[HSE06, as a correction to r2SCAN+rVV10] (100)-oriented O8Ta2VZn2 surface (C2/c): IP_HSE06 = 3.46 eV, EA (HSE06, most stable surface) = 1.37 eV
[r2SCAN meta-GGA] Ag13Au3 (Amm2): magnetic moment = 0.0 Bohr magnetons per atom
[r2SCAN meta-GGA] Pr2HoSi2 (P4/mbm), (301) surface: surface energy = 1.2 J m-2
[r2SCAN meta-GGA] BaP2Pd2Th (P-3m1): shear modulus = 42 GPa, E-modulus = 109 GPa